DFT results

When the O atom (of those within 4 Å) whose 1s level changes most at interstitial H (charge -1) in a-In-Ga-O (cation ratio In:Ga = 2:1) is calculated with r2SCAN ΔSCF (remark: not checked against measurements; a learned potential made the glass; some sites aren't minima in HSE06; some sites include a lasting rearrangement of the glass; most sites probably have a lower form), the O 1s ΔBE spread (1σ over 32 sites) is 0.37 eV.
When the O atom (of those within 4 Å) whose 1s level changes most at an O vacancy holding one H (charge +1) in amorphous phase of In-Ga-Zn-O with 1:1:2 cation stoichiometry is calculated with LAK ΔSCF on r2SCAN geometries (remark: not checked against measurements; a learned potential made the glass; some sites include a lasting rearrangement of the glass), the O 1s ΔBE spread (1σ over 24 sites) is 0.50 eV.
When a hydroxyl's O at interstitial H (charge -1; with two electrons trapped on metals) in a-In-Zn-O (cation ratio In:Zn = 1:2) is calculated with r2SCAN ΔSCF (remark: a learned potential made the glass; most sites may ionize in a larger cell; most sites include a lasting rearrangement of the glass; most sites are probably less stable than at charge +1), the O 1s ΔBE spread (1σ over 29 sites) is 0.44 eV.
We ran LAK ΔSCF on r2SCAN geometries on the O atom (of those within 4 Å) whose 1s level changes most at an O vacancy (charge +2) in amorphous Ga-Zn oxide (Ga:Zn = 1:2) (remark: not checked against measurements; a learned potential made the glass; most sites include a lasting rearrangement of the glass) and found that its O 1s ΔBE spread (1σ over 31 sites) is 0.53 eV.
We ran LAK ΔSCF on r2SCAN geometries on a hydroxyl's O at an O vacancy holding two H (charge +2) in amorphous In-Ga-Zn oxide (In:Ga:Zn = 1:2:1) (remark: a learned potential made the glass; some sites include a lasting rearrangement of the glass) and found that its O 1s ΔBE spread (1σ over 8 sites) is 0.43 eV.
We ran r2SCAN ΔSCF on the O atom (of those within 4 Å) whose 1s level changes most at interstitial H (charge -1) in amorphous In-Ga-Zn oxide (In:Ga:Zn = 2:1:3) (remark: not checked against measurements; a learned potential made the glass; some sites aren't minima in HSE06; some sites include a lasting rearrangement of the glass; most sites probably have a lower form) and found that its O 1s ΔBE spread (1σ over 28 sites) is 0.40 eV.
We ran HSE06 ΔSCF on r2SCAN geometries on the O atom (of those within 4 Å) whose 1s level changes most at an O vacancy holding one H (charge -1; with two electrons trapped on metals) in amorphous phase of In-Ga-Zn-O with 3:1:2 cation stoichiometry (remark: not checked against measurements; a learned potential made the glass; most sites may ionize in a larger cell; some sites aren't minima in HSE06; some sites include a lasting rearrangement of the glass; most sites are probably less stable than at charge +1) and found that its O 1s ΔBE spread (1σ over 22 sites) is 0.44 eV.